DFT results

| compound | space group | system | functional | result |
|---|---|---|---|---|
| rhombohedral ordered Cd₀.₆Hg₀.₄Se₀.₂Te₀.₈ | R3m | - | r2SCAN meta-GGA | calculated band gap 0.23 eV |
| rhombohedral LaSc₃O₆ | R3 | - | r2SCAN meta-GGA | density 4.835 g/cm³; mean distance to the nearest neighbour 2.097 Å; lattice constant a 5.540 Å; lattice constant c 14.33 Å; mean distance from the Sc site to its 6 nearest neighbours 2.127 Å |
| tetragonal WPd₃ | I4/mmm | at p = 5 GPa | r2SCAN+D3(BJ)-ATM | volume 14.4 Å³/atom |
| cubic Ti₃Sn | Pm3̄n | - | mBEEF | energy of formation -0.34 eV/atom |